With r2SCAN, we obtain for Nb2C (space group Pbcn) an EFG Vzz (Nb) of -8.53 ×10²¹ V/m², a Nb-site field-gradient asymmetry parameter of 0.69, a size of the Nb NMR quadrupolar coupling CQ of 66.0 MHz, a highest ν_NQR(Nb) of 10.6 MHz, an EFG Vzz (C) of -0.38 ×10²¹ V/m² and a C-site field-gradient asymmetry parameter of 0.33. Calculations on rhombohedral RbZn₂(BO₃)Br₂ (space group R32, No. 155) with r2SCAN yield an EFG Vzz (O) of -6.32 ×10²¹ V/m², an O-site field-gradient asymmetry parameter of 0.91, a size of the O NMR quadrupolar coupling CQ of 3.91 MHz, a highest ν_NQR(O) of 1.05 MHz, an EFG Vzz (Br) of 20.8 ×10²¹ V/m² and a Br-site field-gradient asymmetry parameter of 0.00. Calculations on cubic Ba₃Mg₂₀In₁₄ (space group Pm3̄m, No. 221) with r2SCAN yield an EFG Vzz (Ba) of 3.01 ×10²¹ V/m², a Ba-site field-gradient asymmetry parameter of 0.00, a size of the Ba NMR quadrupolar coupling CQ of 17.2 MHz and a highest ν_NQR(Ba) of 8.60 MHz. With r2SCAN, we obtain for tetragonal Li₃ScCd₄ (space group P4/mmm, No. 123) an EFG Vzz (Sc) of 0.76 ×10²¹ V/m², a Sc-site field-gradient asymmetry parameter of 0.00, a size of the Sc NMR quadrupolar coupling CQ of 4.06 MHz and a highest ν_NQR(Sc) of 0.871 MHz.